First-principles data

At the DFT (r2SCAN) level, a dilute Rh solute in Ta4C2N in R-3m shows a rhodium heat of solution of 1.38 eV, a heat of solution of rhodium at its solubility limit of 2.03 eV and a volume change per Rh solute atom of -2.5 Å^3.